{"compound": "MgYAu2Zn2 intermetallic", "space_group": "#164", "method": "SCAN+rVV10", "formation energy [eV atom⁻¹]": -0.7}
{"compound": "ZrNb2Si2 (zirconium niobium silicide)", "space_group": "#127", "method": "vdW-DF-cx", "remark": "doubtful: it includes the strain energy of another functional's geometry", "formation energy [eV atom⁻¹]": -0.8}
{"compound": "PtAuAl2", "space_group": "Fm-3m", "method": "GGA-PBEsol", "formation energy [eV atom⁻¹]": -0.6}
{"compound": "RuSn intermetallic", "space_group": "#198", "method": "BEEF-vdW", "formation energy [eV atom⁻¹]": 0.0}
{"compound": "InAlGa2S6", "space_group": "Cm", "method": "MACE-MPA-0+D3(BJ) (machine-learned potential)", "formation energy [eV atom⁻¹]": -0.8}
{"compound": "TaRuVN3 (tantalum ruthenium vanadium nitride)", "space_group": "#143", "method": "PET-OMat-S (machine-learned potential)", "formation energy [eV atom⁻¹]": -0.5}
{"compound": "SrAg2Sn3", "space_group": "P6/mmm", "method": "GGA-PBEsol", "formation energy [eV atom⁻¹]": -0.3}
{"compound": "Cs2AgRhCl6", "space_group": "P-3m1", "method": "PET-OMAD-S (machine-learned potential)", "formation energy [eV atom⁻¹]": -1.2}
{"compound": "CdHgSSe", "space_group": "#156", "method": "HSE", "formation energy [eV atom⁻¹]": -0.5}
{"compound": "CdPbAsSb", "space_group": "Cc", "method": "optB88-vdW", "formation energy [eV atom⁻¹]": 0.0}
{"compound": "rhombohedral perovskite LaCuO3", "method": "WC", "formation energy [eV atom⁻¹]": -2.1}
{"compound": "Hg6S4SeTe", "space_group": "#156", "method": "r²SCAN", "formation energy [eV atom⁻¹]": -0.2}
{"compound": "ScAlN2 (scandium aluminum nitride)", "space_group": "#129", "method": "MS-PBEl", "formation energy [eV atom⁻¹]": -1.4}
{"compound": "Ag2PSe4", "space_group": "I-42m", "method": "r²SCAN", "formation energy [eV atom⁻¹]": -0.1}
{"compound": "Mg2ScPd", "space_group": "F-43m", "method": "vdW-DF3-opt1", "formation energy [eV atom⁻¹]": -0.4}
{"compound": "In4NSb2As", "space_group": "Cm", "method": "GGA-PBEsol", "formation energy [eV atom⁻¹]": 0.1}